Computed values

Formula & Symmetry & System & Functional & Specific surface energy [J m-2] \\
\hline
Te5Se & C2 & (100) surface, 17.6 Å film & DFT-LDA & 0.6 \\
C49 HfSi2 & Cmcm & (001) surface, 7.3 Å film & DFT (PBEsol) & 1.7 \\